Ni2Sn in P63/mmc / DFT-PBEsol (remark: without LO-TO splitting) / maximum zone-center phonon frequency (no LO-TO splitting): 261 cm⁻¹
tetragonal CoSn$_{4}$(100) surface in P4/nbm, 6.2 Å thick film / DFT-PBEsol / work function φ: 4.37 eV
Ti2C in I41/amd, Mg substituting for Ti, 1 in 16 / DFT-PBEsol / electronic DOS in a window of about ±0.4 eV centered on the Fermi energy: 0.589 states/eV per atom
monoclinic Hf$_{4}$Ti$_{2}$Al$_{3}$C$_{3}$ in C2/c, neutral Al on the Ti site (AlTi), 24 atoms per supercell, pure elements as reference / vdW-DF3-opt1 (remark: doubtful: it includes the strain energy of another functional's geometry) / E$_{form}$: 2.11 eV